r2SCAN run on rutile TiO₂, vacancy-Ga pair (V_O–Ga_Ti), charge +1, atom: Ti with 5 O at 1.78 to 1.93 Å, 2.3 Å from the defect finished: Ti Bader charge q (ground state) = 2.28 e, change in Ti Bader charge relative to the perfect crystal = -0.07 e
r²SCAN on r²SCAN+rVV10 geometries run on amorphous Ta2O5 with 4.7 OH per nm², Ti atom (in C6H15O3Ti; bonded to 3 O, and to 3 O of the surface) of the adsorbed product of the step O-Ti(OiPr)3* + H2O → O-Ti(OH)(OiPr)2* + iPrOH (earlier: Ti(OiPr)4 binds at O-H and loses OiPr as iPrOH), coverage 0.79 per nm² (remark: one small patch, and a learned potential made the glass; the surface is metastable, as it has a lower form; the product may have lower forms) finished: ground-state QTAIM charge of Ti = 2.29 e, Ti Bader charge (core-hole state, incl. hole charge) = 2.08 e, adsorbate's uptake of Bader electrons in response to core ionisation (overstates the charge transfer) = 0.37